First-principles data

| compound | symmetry | system | method | remark | E_surf [J/m2] |
|---|---|---|---|---|---|
| Ta4Hf2N3 | P42/mnm | (001) slab | DFT (r2SCAN) | - | 2.57 |
| NbZr3O | Pm-3m | (310) slab | DFT (r2SCAN) | - | 1.93 |
| Al2Hf6O | Fm-3m | (110) slab | DFT (r2SCAN) | - | 2.00 |
| MgGd3O | Pm-3m | (100) slab | DFT (r2SCAN) | - | 0.96 |
| Be2Ni4HfSi2 | P4/mmm | (113) slab, without spin polarization | DFT (r2SCAN) | - | 2.13 |
| Ta4Ni3B2 | P-62m | (0001) surface | DFT (r2SCAN) | - | 2.30 |
| Ta2N3F | P-1 | (11-1) slab | DFT (r2SCAN) | - | 1.02 |
| NbW9 | P-1 | (001) surface | DFT (r2SCAN) | - | 3.82 |
| Al3IrNi2Y3 | P-62m | (20-21) slab, without spin polarization | DFT (r2SCAN) | - | 1.45 |
| AlScYLaO6 | Pc | (11-2) slab | DFT (r2SCAN) | - | 1.36 |
| Ga2ZnGeP4 | I-4 | (110) slab | DFT (r2SCAN) | may be polar | 0.95 |
| In4GaN5 | P21 | (101) surface | DFT (r2SCAN) | - | 1.58 |
| Ga5Mn2 | P4/mbm | (210) slab | DFT (r2SCAN) | - | 0.98 |
| Zr2Te | P-62m | (30-31) slab | DFT (r2SCAN) | - | 1.00 |
| NiCo | Pbcm | (210) slab | DFT (r2SCAN) | - | 2.37 |
| Ru7Co | P-6m2 | (10-11) slab | DFT (r2SCAN) | - | 3.13 |